{"formula": "surface reaction Ru(PF3)(ads) → Ru(ads) + PF3(ads) on Ru(0001) (P precoverage 5.9 nm⁻²)", "case": "A = 1.02 nm²", "xc": "optB88-vdW//rev-vdW-DF2", "remark": "this method puts whole depositions too far uphill; the surface itself rearranges; an adsorbed state may be short-lived", "energy of reaction with all species adsorbed separately [eV]": 0.25}
{"formula": "the reaction Al(CH3)I* → Al(CH3)* + I* on Mo(111)", "xc": "RPBE//rev-vdW-DF2", "remark": "this method puts whole depositions too far uphill", "energy of reaction with all species adsorbed separately [eV]": -0.49}